Cs2Al2TeSe3 (space group C2/c) | HSEsol | average volume per atom: 32.8 Å³/atom
TaMoC (space group P2_12_12) | r2SCAN | average volume per atom: 13.0 Å³/atom
TlAlTi2O6 (space group Immm) | r2SCAN+rVV10 | average volume per atom: 13.1 Å³/atom
K2U3O9 (space group P4mm) | r2SCAN | average volume per atom: 16.5 Å³/atom
BeZrN2 (space group Cmcm) | r2SCAN | average volume per atom: 9.3 Å³/atom
CuNiO2 (space group C2/m) | r2SCAN | average volume per atom: 9.7 Å³/atom
KFeBO4 (space group P21/c) | r2SCAN+U | average volume per atom: 15.4 Å³/atom
RaBiO2I (space group Cmcm) | r2SCAN+rVV10 | average volume per atom: 26.2 Å³/atom